Ca3Ga4O9 [Cmm2] / r²SCAN+rVV10, at 0 K, by one route / spontaneous polarisation: 15.1 μC/cm²
BiScO3 (bismuth scandate) [No. 161] / r²SCAN, at 0 K, by one route / spontaneous polarisation: 108.5 μC/cm²
BeCdSe2 [No. 33] / r²SCAN+rVV10, at 0 K, by one route / spontaneous polarisation: 59.1 μC/cm²
BeCdS2 [No. 122] / r²SCAN, at 0 K, by one route / spontaneous polarisation: 0 μC/cm²
ordered Mg0.2Zn0.8Se [No. 156] / r²SCAN+rVV10, at 0 K, by one route / spontaneous polarisation: 57.4 μC/cm²
Al4Gd4O11 [No. 6] / r²SCAN+rVV10, at 0 K, by one route / spontaneous polarisation: 0.6 μC/cm²
AgGaSe4Zn2 [No. 121] / r²SCAN, at 0 K, by one route / spontaneous polarisation: 0 μC/cm²
MgNaO6ScW [No. 4] / r²SCAN, at 0 K, by one route / spontaneous polarisation: 24.3 μC/cm²